Crystal, Space group, Theory, Remark, E_f [eV/atom], experiment
Zn₂Co₂Ca₃P₄, "P-3m1, #164", PBE, -, -0.72, -
ZrGe₂SiO₈, "Cmm2, #35", LDA, -, -2.60, -
CsCl-type MnHg, Pm-3m, PBE, not the ground state, 0.33, formation enthalpy -1 kcal/mol
MoSeTe, "R3m, #160", LDA, doubtful: it includes the strain energy of another functional's geometry, -0.48, -
Ga₃P₂As, "Imm2, #44", PBEsol, -, -0.37, -
NiCo₃Si₈, "C2/m, #12", r2SCAN, -, -0.43, -
AsScSeTe₂, "R3m, #160", PBE+D2, doubtful: it includes the strain energy of another functional's geometry, -0.70, -
PbP, "P4/mmm, #123", r2SCAN, -, 0.60, -